Calculations on an O–O defect pair (O_i–O_i) in α-Al2O3 (charge +1, spin 1/2, about C1 symmetry, nucleus: Al with 6 O at 1.77 to 1.98 Å, 1.77 Å from the atom with the most spin) with DD-PBE0 on HSE06 geometries (remark: the isotropic part lacks core polarization) yield a ²⁷Al isotropic hyperfine coupling constant of -20.9 MHz and a ²⁷Al dipolar hyperfine coupling b (A_∥ = a_iso + 2b) of 1.37 MHz.